Formula & Space group & System & Method & Remark & Result \\
\hline
SnGe7Se8 & Cm & +2% uniaxial strain along [100] & rev-vdW-DF2 & - & mean atomic volume 24.2 Å³ per atom \\
GeSb2SeTe3 & - & sheet & PBE+D2 & doubtful & IP 4.61 eV \\
NbMoAs2 & P-6m2 & - & GGA-PBE & - & density of states N(E) averaged over approximately EF ± 0.2 eV 0.705 states/eV per atom \\
zinc-blende aluminium phosphide & - & +0.8% (001) biaxial strain & PBE+D3(BJ) & - & effective mass of electrons 0.33 m_0 \\